According to RPBE, Cl at the (10-12)[1-210] symmetric tilt grain boundary in hcp Ru (one solute atom per 0.69 nm²) (remark: the same calculation in r2SCAN missed its lab check) has a lowest segregation energy, referenced to a substitutional site in bulk Ru (negative values favour segregation) of -0.91 eV.